{"compound": "Ag2CaF8Ge", "space_group": "Cmmm", "system": "neutral F vacancy (VF) (3-fold site), 24-atom supercell", "method": "r2SCAN meta-GGA", "net spin moment of the cell [μB]": 1, "largest spin moment on one atom [μB]": 0.105}
{"compound": "chalcopyrite AgGaS2", "space_group": "I-42d", "system": "Y substituting for Ag, 1 in 16", "method": "r2SCAN+D3(BJ)", "remark": "doubtful: the moment doesn't fit the electron count, so bands are partly filled on this k-mesh", "net spin moment of the cell [μB]": 1.75, "largest spin moment on one atom [μB]": 0.346}
{"compound": "BrI2NbO", "space_group": "C2", "system": "neutral I vacancy (VI) (site 1 of 2), 30-atom supercell", "method": "r2SCAN+D3(BJ)-ATM", "net spin moment of the cell [μB]": 1}
{"compound": "AsAu2PSr2", "space_group": "P-6m2", "system": "neutral Au vacancy (VAu) (next to 3 As), 24-atom supercell", "method": "DFT-LDA", "remark": "doubtful", "net spin moment of the cell [μB]": 0.272, "largest spin moment on one atom [μB]": 0.041}
{"compound": "pyrite-type GeN2", "space_group": "Pa-3", "system": "O substituting for N, 1 in 16", "method": "mBEEF", "net spin moment of the cell [μB]": 1, "largest spin moment on one atom [μB]": 0.569}
{"compound": "Nb4Pt5Sn5", "space_group": "P1", "system": "Al substituting for Pt (AlPt) (7-fold site), site fraction 1/10", "method": "r2SCAN meta-GGA", "net spin moment of the cell [μB]": 1, "largest spin moment on one atom [μB]": 0.442}
{"compound": "Al2Ga3N6Sc", "space_group": "R3", "system": "neutral interstitial Ga (Ga_i), 48-atom supercell", "method": "SCAN+rVV10", "net spin moment of the cell [μB]": 0.925, "largest spin moment on one atom [μB]": 0.193}
{"compound": "Sc3AlO6", "space_group": "R-3", "system": "P substituting for O (site 2 of 2), 1 in 24", "method": "DFT (PBEsol)", "net spin moment of the cell [μB]": 1, "largest spin moment on one atom [μB]": 0.408}
{"compound": "RbAgPtF6", "space_group": "P312", "system": "O substituting for F, 16.7% O", "method": "DFT (PBEsol)", "net spin moment of the cell [μB]": 1, "largest spin moment on one atom [μB]": 0.378}
{"compound": "NaSr3TaO6", "space_group": "R-3c", "system": "neutral Ta-on-Na antisite, 44-atom cell", "method": "DFT (PBEsol)", "net spin moment of the cell [μB]": 2, "largest spin moment on one atom [μB]": 0.608}
{"compound": "Ba3In2O9W", "space_group": "P-3m1", "system": "neutral In-on-Ba antisite (InBa) (site 2 of 2), 45-atom supercell", "method": "DFT-LDA", "net spin moment of the cell [μB]": 0.998, "largest spin moment on one atom [μB]": 0.363}
{"compound": "BCdLiO3", "space_group": "P-6", "system": "neutral Cd vacancy (VCd), 36-atom supercell", "method": "TASK", "net spin moment of the cell [μB]": 1.957, "largest spin moment on one atom [μB]": 0.492}
{"compound": "AlGaMgO4", "space_group": "C2/m", "system": "Sn substituting for Ga (SnGa), site fraction 1/6", "method": "r2SCAN+D3(BJ)-ATM", "remark": "doubtful: the moment doesn't fit the electron count, so bands are partly filled on this k-mesh", "net spin moment of the cell [μB]": 0.778, "largest spin moment on one atom [μB]": 0.155}
{"compound": "In2Al2N3P", "space_group": "Pm", "system": "neutral In vacancy (next to 2 N and 2 P), under -2.4% of biaxial strain in the (001) plane (on the ordered crystal's own axes), 32-atom cell", "method": "DFT (PBEsol)", "net spin moment of the cell [μB]": 1, "largest spin moment on one atom [μB]": 0.344}
{"compound": "BrRhTe", "space_group": "P3m1", "system": "Pd substituting for Rh (PdRh), site fraction 1/9", "method": "HSE06 hybrid DFT", "remark": "doubtful", "net spin moment of the cell [μB]": 0.250, "largest spin moment on one atom [μB]": 0.095}
{"compound": "CuS8Sc5", "space_group": "F-43m", "system": "neutral S vacancy (VS) (next to 4 Sc), 28-atom supercell", "method": "DFT (PBEsol)", "remark": "doubtful", "net spin moment of the cell [μB]": 0.106, "largest spin moment on one atom [μB]": 0.017}
{"compound": "Mg6SnO8", "space_group": "Fm-3m", "system": "Cu substituting for Mg, 1 in 24", "method": "PBEsol+SOC", "net spin moment of the cell [μB]": 0.997, "largest spin moment on one atom [μB]": 0.597, "largest orbital moment on one atom, in size [μB]": 0.045}
{"compound": "Bi2Ge2S2Te3", "space_group": "R3m", "system": "P substituting for S (PS) (next to 3 Bi), site fraction 1/8", "method": "rVV10", "remark": "doubtful: the moment doesn't fit the electron count, so bands are partly filled on this k-mesh", "net spin moment of the cell [μB]": 0.775, "largest spin moment on one atom [μB]": 0.138}
{"compound": "Hf3S2Se8Sn2", "space_group": "P-3m1", "system": "Ga substituting for Sn (GaSn), site fraction 1/6", "method": "DFT (PBEsol)", "remark": "doubtful", "net spin moment of the cell [μB]": 0.000, "largest spin moment on one atom [μB]": 0.000}
{"compound": "Li6PO5Cl", "space_group": "F-43m", "system": "neutral Li vacancy, 52-atom cell", "method": "r2SCAN meta-GGA", "net spin moment of the cell [μB]": 1, "largest spin moment on one atom [μB]": 0.809}
{"compound": "Mg3O8V2", "space_group": "Cmce", "system": "Na substituting for Mg (Na_Mg) (site 2 of 2), site fraction 1/6", "method": "r2SCAN+D3(BJ)", "net spin moment of the cell [μB]": 1, "largest spin moment on one atom [μB]": 0.226}
{"compound": "Mg5VO6", "space_group": "C2/m", "system": "S substituting for O (site 2 of 2), 1 in 18", "method": "r2SCAN+D3(BJ)", "net spin moment of the cell [μB]": 9, "largest spin moment on one atom [μB]": 2.384}
{"compound": "As2Cd", "space_group": "I4122", "system": "Re substituting for Cd (ReCd), site fraction 1/8", "method": "DFT (PBEsol)", "remark": "doubtful: the moment doesn't fit the electron count, so bands are partly filled on this k-mesh", "net spin moment of the cell [μB]": 0.502, "largest spin moment on one atom [μB]": 0.216}
{"compound": "hafnon (HfO4Si)", "system": "Zn substituting for Si (ZnSi), site fraction 1/8", "method": "rMS-RPBEl", "net spin moment of the cell [μB]": 2, "largest spin moment on one atom [μB]": 0.296}
{"compound": "ClLaNb2O7Rb2", "space_group": "P4/mmm", "system": "N substituting for O (NO) (6-fold site), x_N = 14.3%", "method": "r2SCAN-L", "net spin moment of the cell [μB]": 1}
{"compound": "Na4NpO5", "space_group": "I4/m", "system": "F substituting for O (6-fold site), 1 in 15", "method": "PBEsol+U", "net spin moment of the cell [μB]": 4, "largest spin moment on one atom [μB]": 1.938}
{"compound": "Mg5MnS6", "space_group": "C2/m", "system": "Se substituting for S (SeS) (site 1 of 2), x_Se = 16.7%", "method": "LDA+U", "net spin moment of the cell [μB]": 5, "largest spin moment on one atom [μB]": 4.521}
{"compound": "argyrodite BrLi6O5P", "system": "neutral P vacancy (VP), 52-atom supercell", "method": "DFT (PBEsol)", "net spin moment of the cell [μB]": 5, "largest spin moment on one atom [μB]": 1.100}
{"compound": "AsIn4P3", "space_group": "I212121", "system": "neutral As vacancy (VAs), 32-atom supercell", "method": "r2SCAN+D4", "remark": "doubtful: the moment doesn't fit the electron count, so bands are partly filled on this k-mesh", "net spin moment of the cell [μB]": 0.556, "largest spin moment on one atom [μB]": 0.039}
{"compound": "GaIn3S2Se2", "space_group": "P3m1", "system": "neutral In vacancy (VIn) (site 5 of 6), 48-atom supercell", "method": "r2SCAN+D3(BJ)", "remark": "doubtful", "net spin moment of the cell [μB]": 0.333, "largest spin moment on one atom [μB]": 0.034}
{"compound": "Cu2GeO4", "space_group": "C2/c", "system": "Nb substituting for Ge (NbGe), site fraction 1/4", "method": "DFT (PBEsol)", "remark": "doubtful: it relaxed to a cell whose proportions differ from the given one's by over 8%", "net spin moment of the cell [μB]": 0.001, "largest spin moment on one atom [μB]": 0.513}
{"compound": "C2CdCoO6", "space_group": "R-3", "system": "neutral C-on-Cd antisite (CCd), 40-atom supercell", "method": "DFT (PBEsol)", "net spin moment of the cell [μB]": 12, "largest spin moment on one atom [μB]": 2.536}